Simulation summary

RhPd₃Si₂ (Pmc2₁); r²SCAN; calculated bandgap 0.00 eV
LuCu₂ScO₂Se₂ (P4mm); HSE06; calculated bandgap 2.29 eV
Fr₂Cu₃NiF₁₀ (P1̄); r2SCAN+U; calculated bandgap 1.23 eV
V₃ZnC₂ (P6₃/mmc); r²SCAN; calculated bandgap 0.00 eV